antifluorite Mg2Sn: calculated and measured properties

Density. Calculations give 3.6 g/cm³ with r2SCAN, 3.63 g/cm³ with r2SCAN+rVV10, 3.62 g/cm³ with r2SCANh, 3.518 g/cm³ with PBE, 3.627 g/cm³ with PBEsol and 3.6 g/cm³ with HSE06. Experiment gives 3.53 g/cm³ (antifluorite), 3.592 g/cm³, 3.57 g/cm³ (antifluorite) and 3.59 g/cm³ (300 K, X-ray).

C44. Calculations give 37.7 GPa with HSE06, 32.18 GPa with vdW-DF-cx, 41.9 GPa with r2SCAN+D3, 40.2 GPa with r2SCANh, 32.2 GPa with BEEF-vdW, 30.6 GPa with revPBE, 25.12 GPa with PET-OMAD-S (machine-learned potential), 32.5 GPa with rev-vdW-DF2, 40 GPa with r2SCAN, 31.38 GPa with PBEsol, 38.1 GPa with PBE0, 29.51 GPa with PBE, 27.21 GPa with PBE+D3 and 37.47 GPa with PET-MAD-S 1.6+D3(BJ) (machine-learned potential). Measurements give 36.6 GPa.

Lattice constant a. Calculations give 6.756 Å with AM05, 6.742 Å with PBEsol, 6.87 Å with revPBE, 6.77 Å with optB86b-vdW, 6.81 Å with PBE, 6.737 Å with r2SCAN+D4, 6.741 Å with r2SCAN+rVV10, 6.672 Å with revPBE+D3, 6.716 Å with r2SCAN+D3, 6.746 Å with r2SCANh, 6.663 Å with LDA, 6.761 Å with HSE06, 6.75 Å with r2SCAN and 6.761 Å with PBE0. In the lab it is 6.76 Å (cF12) and 6.765 Å (300 K).